First-principles data

r2SCAN gives an O atom (bonded to 2 Ga and 1 Zn; to 1 In, 1 Ga and 1 Zn without the defect; 2.47 Å from the defect) at an O vacancy holding one H (charge -1; as H on metal; the missing O was bonded to 1 In, 1 Ga and 1 Zn; nearest metals Zn at 1.6 Å, In at 2.0 Å, Ga at 2.5 Å, Zn at 3.1 Å and Zn at 3.5 Å) in a-InGaZnO4 obtained at a quenching rate of 270 K ps⁻¹ (remark: not checked against measurements; a learned potential made the glass; it may ionize in a larger cell; metals trap two of the electrons, and in HSE06 such forms are almost never as stable as charge +1; includes a lasting rearrangement of the glass; without the cell's charged background, about 0.2 eV higher per unit of positive charge; with the core hole its sign may differ) a ΔEB(O 1s, initial state) with respect to the pristine-film O average of -0.42 eV and an initial-state oxygen 1s core-electron binding energy minus that of the same atom without the defect of 0.12 eV.
RPBE-D3//r²SCAN+rVV10 gives AlCl3/α-cristobalite SiO2(101), surface groups: 2.4 OSiMe3 nm⁻² + 2.4 OH nm⁻² (adsorbed without dissociation, 0.61/nm²) (remark: not checked against measurements; distant slab atoms move, so it may depend on the cell's size; one of several forms of this termination; counts from the monomer, though the vapour can be largely dimers) an electronic adsorption energy ΔE_ads, exothermic negative of -1.19 eV.